Compound & Symmetry & System & Theory & Largest spin moment on one atom [μB] \\
\hline
Mn$_{3}$SSe$_{2}$ & No. 12 & +1.5% isotropic strain within the (010) plane & PBE & 4.117 \\